According to r²SCAN, Nb5Mo4Pd [P4/mmm] has an average Bader volume of Nb of 15.0 Å^3, an average Bader volume of Mo of 18.2 Å^3 and an average Bader volume of Pd of 19.4 Å^3. At the r²SCAN level, BaRh<sub>2</sub>InGa [P4/nmm] shows an average Bader volume of Ba of 24.5 Å^3, an average Bader volume of Rh of 23.2 Å^3, an average Bader volume of In of 20.8 Å^3 and an average Bader volume of Ga of 16.2 Å^3.